Computed values

With DD-r2SCANH, we obtain for MgCsRbBr₂Cl₂ [I4mm, tetragonal] a calculated band gap Eg of 7.47 eV.
With rVV10, we obtain for Zr2SSeTe2 [P3m1] (+0.8% uniaxial strain along [11-20]) a calculated band gap Eg of 0.00 eV.
Calculations on Sr2PI [P-3m1] (on the lattice of Ba2PI) with WC yield a calculated band gap Eg of 1.33 eV.
Calculations on Na2LiInBr2Cl4 [P1] with r2SCAN+D4 yield a calculated band gap Eg of 3.94 eV.
With LDA, we obtain for TlTa₃ [P4/mmm, tetragonal] (under 1.5 GPa) a calculated band gap Eg of 0.00 eV.
Calculations on CoAsO₄ [C2/m, monoclinic] (under 2 GPa) with evGW0@PBEsol yield a calculated band gap Eg of 2.87 eV.
Calculations on BSi₂As [I-42d, tetragonal] (under biaxial strain of +1.5% in the (001) plane) with r2SCAN+D3(BJ) yield a calculated band gap Eg of 0.22 eV.
With HSE06, we obtain for Nb₂Ge₃ [I4/mmm, tetragonal] a calculated band gap Eg of 0.00 eV.